Calculated properties

Within r2SCAN+rVV10, an isolated Mo adatom on Co(0001) under 1.5% biaxial compressive strain (remark: not checked against measurements) is found to have an Ed (hopping, easiest direction) of 0.203 eV.
An inhibitor layer of butylsilane (bound by SiH3(nBu) → SiC4H11* + ½ H2) on bare (110) face of tungsten (simulation cell cross-section 1.48 nm²) was studied in rev-vdW-DF2//r2SCAN+rVV10 (remark: r2SCAN+rVV10 missed its lab check on layers' densities and losses), where its ΔE_rxn per added molecule, 0 → 0.7 nm⁻² equals -2.52 eV, its ΔE_rxn per added molecule, 0.7 → 1.3 nm⁻² equals -2.62 eV, its ΔE_rxn per added molecule, 1.3 → 2 nm⁻² equals -2.59 eV, its ΔE_rxn per added molecule, 2 → 2.7 nm⁻² equals -2.50 eV, its ΔE_rxn per added molecule, 2.7 → 3.4 nm⁻² equals -2.90 eV and its ΔE_rxn per added molecule, 3.4 → 4 nm⁻² equals -3.38 eV.
Within DFT-PBEsol, diffusion of the Sc vacancy along the Σ5 (310)[001] symmetric tilt grain boundary in L12 Al3Sc (remark: not checked against measurements) is found to have a point-defect segregation energy from bulk Al₃Sc (negative if exothermic) of -0.52 eV.
La₂Pd₂Pb (P4/mbm) (after r2SCAN structural relaxation) was studied in PBEsol + Boltzmann transport with a constant relaxation time (remark: the same calculation in r2SCAN missed its lab check on Hall coefficients for a constant mean free path; the mean Hall coefficient's sign depends on the scattering that is assumed), where its ordinary Hall effect (OHE) coefficient in a weak a-axis magnetic field at 295 K (negative for electrons) equals 1.26 ×10⁻¹⁰ m³/C, its ordinary part of the weak-field Hall coefficient at 295 K for H//c (RH < 0 if electron-like) equals -0.888 ×10⁻¹⁰ m³/C and its direction-averaged ordinary low-field Hall coefficient RH at 295 K (negative for electrons) equals 0.546 ×10⁻¹⁰ m³/C.
wurtzite GaN with Sc on 16.7% of the cation sites ((0001) film at -3% biaxial strain, one quasi-random Ga40Sc8N48 cell, uniform polarization reversal through the layered hexagonal structure) was studied in HSE06 on r2SCAN+rVV10 geometries, where its theoretical band-gap energy (at the transition state) equals 2.66 eV.
The reaction [C4H12NSi]* + Hf(NMe2)4 → NMe2* + [C4H12NSi]Hf(NMe2)3* (Hf(NMe2)4 = tetrakis(dimethylamido)hafnium) at a full inhibitor layer of (dimethylamino)trimethylsilane (bound by SiMe3(NMe2) → SiC4H12N* + CH3*; 0.9 per nm²) on Al₂O₃ (amorphous, bare surface) (1.11 nm² slab cell, gas phase at 10 Pa) was studied in transition-state theory on optB88-vdW//r2SCAN+rVV10 (remark: not checked against measurements; a higher saddle may lie on the way; an unconfirmed saddle; one patch of a glass that a learned potential made; the product can fall back, so it assumes a further step that takes 1 s; with estimated vibrations), where its base-10 logarithm of the per-site net rate in s⁻¹ at 150 °C, assuming no competing reactions equals -5.3, its base-10 logarithm of the per-site net rate in s⁻¹ at 250 °C, assuming no competing reactions equals -7.2 and its base-10 logarithm of the per-site net rate in s⁻¹ at 350 °C, assuming no competing reactions equals -8.8.
Within scalar-relativistic LDA, an isolated neutral Rh–Bi atom pair (energies in the center-of-mass system, collision at zero impact parameter, lowest state found) (remark: not checked against measurements; lacks spin-orbit coupling, which matters here) is found to have a distance of closest approach at 1 eV of 1.882 Å, a distance of closest approach at 3 eV of 1.826 Å, a distance of closest approach at 10 eV of 1.697 Å, a distance of closest approach at 30 eV of 1.516 Å and a distance of closest approach at 100 eV of 1.260 Å.
An ordered monolayer of the carboxylic acid C7H6O2 (R-COOH → RCOO* + ½ H2, R = phenyl) on bare Ru(0001) was studied in rev-vdW-DF2 (remark: this kind of calculation missed its lab check), where its grafting density σ with minimum energy per molecule (σ = 3.17, 3.97 or 4.54) equals 3.97 molecules/nm².